First-principles data

- D022 TiAl₃: r2SCAN net spin moment 0.00 μ_B/atom
- orthorhombic Ba₃Fe₂O₆ (#44): r2SCAN+U net spin moment 0.00 μ_B/atom
- U2PtC2 (I4/mmm): r2SCAN net spin moment 0.64 μ_B/atom
- tetragonal CePtSi₃ (#107): r2SCAN net spin moment 0.18 μ_B/atom
- rhombohedral Ca₂TiSnO₆ (#146): r2SCANh net spin moment 0.00 μ_B/atom
- monoclinic Ag₃BiI₆ (#5): r2SCAN+rVV10 net spin moment 0.00 μ_B/atom
- Pb2Cl3F (C2): HSE06 net spin moment 0.00 μ_B/atom
- monoclinic NiTaTe (#11): r2SCAN+rVV10 net spin moment 0.00 μ_B/atom
- L12 TaIr3 (Pm-3m): PBE net spin moment 0.00 μ_B/atom
- tetragonal Mg₃Pt₅O₈ (#115): r2SCAN net spin moment 0.00 μ_B/atom
- rhombohedral Mg₂AlCr₃O₈ (#166): HSE06 net spin moment 0.00 μ_B/atom
- FeSbO3 (Pcca): r2SCAN net spin moment 0.00 μ_B/atom